Simulation summary

the CuI···AlClI2 product complex formed by gas-phase ligand exchange between CuCl and AlI3 (singlet) was studied in ωB97X-D3(BJ), where its copper–chlorine distance for the bond that the reaction cleaves equals 4.12 Å, its Mayer bond index of the Cu-Cl bond that the reaction cleaves equals 0.00, its aluminum–iodine distance for the bond that the reaction cleaves equals 2.64 Å, its Mayer bond index of the Al-I bond that the reaction cleaves equals 0.67, its Cu–I separation for the bond created by the reaction equals 2.45 Å and its Mayer bond order of the new Cu–I bond made by the reaction equals 0.76.
Within ωB97X-D3(BJ), the reactant complex of the gas-phase abstraction CuCl + SiH3 → Cu + SiH3Cl (doublet) is found to have a copper–chlorine distance for the bond that the reaction cleaves of 2.10 Å, a Mayer bond index of the Cu-Cl bond that the reaction cleaves of 0.95, a Si–Cl separation for the bond created by the reaction of 3.87 Å and a Mayer bond order of the new Si–Cl bond made by the reaction of 0.09.